Computed values

| Formula | Space group | Case | measured | Theory | Remark | Result |
|---|---|---|---|---|---|---|
| vacancy of N in free-standing monolayer h-BN | - | - | - | dielectric-dependent range-separated hybrid r2SCAN | such values missed their lab check | trap level Et − Ev (+1/0) 3.83 eV; ε(+1/0) vs. vacuum -4.02 eV; trap level Et − Ev (0/-1) 6.13 eV; ε(0/-1) vs. vacuum -1.71 eV |
| monoclinic ZrO2 | P21/c | Ge on Zr's site next to interstitial O, in its lowest form at each charge | - | r2SCAN meta-GGA | not checked against measurements | trap level Et − Ev (0/-2) 1.62 eV; pressure dependence of the (0/-2) level above EV, d(ET − EV)/dP -23 meV/GPa; linear pressure coefficient of E_CBM − ε(0/-2) 24 meV/GPa |
| theta-Al2O3 | - | Si-on-Al substitution, most favourable atomic arrangement for each defect charge | - | DD-r2SCAN | not checked against measurements | trap level Et − Ev (+1/-1) 7.61 eV; pressure dependence of the (+1/-1) level above EV, d(ET − EV)/dP 16 meV/GPa; linear pressure coefficient of E_CBM − ε(+1/-1) 29 meV/GPa |
| HfO2 | Pca21, #29 | interstitial Ni | - | HSE06 hybrid DFT | a lower state may be missing; less sure for a partly filled d or f shell; the host's gap may be too narrow; this method missed its lab check | trap level Et − Ev (+3/+2) 0.71 eV; trap depth Ec − Et (+3/+2) 5.36 eV; trap level Et − Ev (+2/+1) 2.72 eV; trap depth Ec − Et (+2/+1) 3.35 eV; trap level Et − Ev (+1/0) 4.41 eV; trap depth Ec − Et (+1/0) 1.67 eV |
| S-site Pb in free-standing 2H-WS2 single layer | - | - | - | r2SCAN+rVV10 | such values missed their lab check | trap level Et − Ev (0/-1) 1.52 eV; trap depth Ec − Et (0/-1) 0.46 eV; ε(0/-1) vs. vacuum -4.44 eV; trap level Et − Ev (-1/-2) 2.55 eV; trap depth Ec − Et (-1/-2) -0.58 eV; ε(-1/-2) vs. vacuum -3.40 eV |
| α-As2Se3 | - | interstitial Ta | - | DD-RSH-CAM | a lower state may be missing; spin-orbit coupling matters here, and is left out; less sure for a partly filled d or f shell; this method missed its lab check | trap level Et − Ev (+4/+3) 0.33 eV; trap depth Ec − Et (+4/+3) 1.86 eV; trap level Et − Ev (+3/+1) 0.41 eV; trap depth Ec − Et (+3/+1) 1.77 eV; trap level Et − Ev (+1/-1) 1.29 eV; trap depth Ec − Et (+1/-1) 0.89 eV |
| Se-site Au in free-standing 2H-WSe2 single layer | - | - | - | HSE06 hybrid DFT | such values missed their lab check | trap level Et − Ev (+1/0) 0.77 eV; trap depth Ec − Et (+1/0) 1.31 eV; ε(+1/0) vs. vacuum -4.71 eV; trap level Et − Ev (0/-1) 1.71 eV; trap depth Ec − Et (0/-1) 0.37 eV; ε(0/-1) vs. vacuum -3.77 eV |
| anatase TiO2 | I41/amd, #141 | Fe-on-Ti substitution | - | DD-RSH-CAM | not converged with the cell's size; less sure for a partly filled d or f shell; a charge may not be stable; this method missed its lab check | trap level Et − Ev (-1/-2) 4.11 eV; trap depth Ec − Et (-1/-2) 0.55 eV |
| HfZrO4 | Pc, #7 | O–W defect pair (O_i–W_Hf), ordered alloy, ground-state structure in each charge state | - | DD-r2SCAN | not checked against measurements | trap level Et − Ev (+2/0) 2.18 eV; pressure dependence of the (+2/0) level above EV, d(ET − EV)/dP 10 meV/GPa; linear pressure coefficient of E_CBM − ε(+2/0) 4 meV/GPa |
| AlN | - | interstitial Ta | - | DD-RSH-CAM | a lower state may be missing; the guest may have taken a host atom's site; spin-orbit coupling matters here, and is left out; less sure for a partly filled d or f shell; a charge may not be stable; this method missed its lab check | trap level Et − Ev (+4/+3) 2.19 eV; trap depth Ec − Et (+4/+3) 4.21 eV |
| rutile GeO2 | - | Ti-on-Ge substitution | - | DD-RSH-CAM | not converged with the cell's size; less sure for a partly filled d or f shell; a charge may not be stable; the host's gap may be too wide; this method missed its lab check | trap level Et − Ev (+2/+1) 0.20 eV; trap depth Ec − Et (+2/+1) 5.04 eV |
| wurtzite GaN | P63mc | Mn on Ga's site, net spin 4 μB at charge 0 and 5 μB at charge -1 | GaN (P63mc): defect level above the valence band 1.8 eV (for Mn, acceptor ionization energy), defect level below the conduction band 1.9 eV (film, for Mn, acceptor, optical threshold, approximate, optical absorption) | DD-r2SCAN | - | trap level Et − Ev (0/-1) 1.76 eV; trap depth Ec − Et (0/-1) 1.93 eV |
| AlAs | - | Zr-on-Al substitution | - | r2SCAN with HSE06 band edges + a polaron self-interaction correction | less sure for a partly filled d or f shell; this method missed its lab check | trap level Et − Ev (+1/0) 1.45 eV; trap depth Ec − Et (+1/0) 0.64 eV |
| an adatom of Se on free-standing monolayer GaSe | - | - | - | rev-vdW-DF2 | the same atoms are lower as another defect; such values missed their lab check | trap level Et − Ev (-1/-2) 2.56 eV; trap depth Ec − Et (-1/-2) -0.69 eV; ε(-1/-2) vs. vacuum -3.46 eV |
| diamond (C) | - | monovacancy, net magnetization 2 μB (q = 0), 3 μB (q = -1), metastable geometry for q = 0 | - | HISS | this method missed its lab check | trap level Et − Ev (0/-1) 2.51 eV; trap depth Ec − Et (0/-1) 3.51 eV |
| α-TeO2 | P41212 | Mg on Te's site | - | HSE06 hybrid DFT | the host's gap may be too narrow | trap level Et − Ev (0/-2) 1.09 eV; trap depth Ec − Et (0/-2) 3.11 eV |
| beta-Si3N4 | P63/m, #176 | Re-on-Si substitution, total spin moment of 1 μB in the +2 charge state and 2 μB in the +1 charge state | - | HISS | this method missed its lab check | trap level Et − Ev (+2/+1) 1.01 eV; trap depth Ec − Et (+2/+1) 5.62 eV |
| 4H-SiC | P63mc, #186 | Pt-on-Si substitution, Wyckoff 2b site, 4-fold coordinated by C, mean neighbour distance 1.89 Å | - | G0W0 from r2SCAN + r2SCAN relaxation energies | spin-orbit coupling matters here, and is left out; less sure for a partly filled d or f shell; the host's gap may be too narrow; not converged with the cell's size; not checked against measurements | trap level Et − Ev (+2/+1) 0.73 eV |
| bixbyite In2O3 | Ia-3, #206 | Mo-on-In substitution, most favourable atomic arrangement for each defect charge | - | r2SCAN meta-GGA | not checked against measurements | trap level Et − Ev (+3/+2) 1.05 eV; pressure dependence of the (+3/+2) level above EV, d(ET − EV)/dP -20 meV/GPa; linear pressure coefficient of E_CBM − ε(+3/+2) 54 meV/GPa |
| diamond cubic Si | Fd-3m | Au on Si's site next to In on Si's site, net spin 2 μB at charge 0 and 1 μB at charge -1 | - | DD-r2SCAN | the spin is unsure | trap level Et − Ev (0/-1) 0.65 eV; trap depth Ec − Et (0/-1) 0.50 eV |
| ferroelectric LiTaO3 | - | Ga-on-Ta substitution | - | DD-RSH-CAM | the carriers may be the host's own; a charge may not be stable | trap level Et − Ev (+4/+3) 0.77 eV; trap depth Ec − Et (+4/+3) 5.85 eV |
| O-site N dopant in low-density a-InGaZnO4 (4.75 g/cc) | - | where the host O had one 1.82 Å bond to Ga and two bonds to In of 2.06 and 2.11 Å | - | HSE06 hybrid DFT | a learned potential made the glass; not checked against measurements, and a related check on crystals missed; one site in one model | trap level Et − Ev (+1/-1) 2.05 eV |
| Cl adsorbed on free-standing monolayer 1T-HfSe2 | - | - | - | r2SCAN+rVV10+SOC | depends on the cell's size; one charge is never the lowest in HSE06 (negative U); such values missed their lab check | trap level Et − Ev (+1/0) -0.37 eV; trap depth Ec − Et (+1/0) 1.15 eV; ε(+1/0) vs. vacuum -6.09 eV |
| WO3 | P21/c, #14 | Mg-on-W substitution | - | DD-RSH-CAM | a charge may not be stable | trap level Et − Ev (+1/0) 1.89 eV; trap depth Ec − Et (+1/0) 1.98 eV; trap level Et − Ev (0/-1) 2.11 eV; trap depth Ec − Et (0/-1) 1.76 eV |